Compound  Space group  System  Method  Remark  Average electron effective mass [m_0]  observed
calcite-type gallium borate  -  biaxial ε∥ = -3%, (0001) plane  DFT (PBE)  -  0.58  -
SnPtS4  P2/m  -  DFT (PBEsol)  -  0.46  -
In3Al3P2As4  Cm  -  DFT (PBEsol)  -  0.07  -
Pb3SSe2  P-3m1, #164  -  DFT (PBE)  doubtful  0.13  -
Al3SbAs2  I-4m2, #119  -  DFT (PBEsol)  doubtful  0.33  -
ilmenite cadmium metastannate  -  biaxial ε∥ = +3%, (11-20) plane  DFT (PBEsol)  -  0.15  -
AlBN2  Pmc21, #26  uniaxial ε_[100] = +3%, ε⊥ = 0  DFT (r2SCAN)  doubtful  0.46  -
TiSnPb2O6  Pmm2, #25  -  DFT (r2SCAN)  -  0.60  -
Sn3ZrS8  R-3m, #166  -  LDA (VWN)  -  0.47  -
Zn5MgO6  Cm, #8  -1.2% axial strain in the [100] direction  PBE+D3  -  0.20  -
6H-silicon carbide  P63mc, #186  (0001) plane strained biaxially by +1.5%, remaining dimensions unchanged  GFN1-xTB (tight binding)  -  0.62  unstrained SiC (6H, P63mc): electron mass = 0.69 m_e
In4TeSeS2  -  sheet, -2% uniaxial strain in its plane, at right angles to a shortest lattice vector  DFT (r2SCAN)  -  0.23  -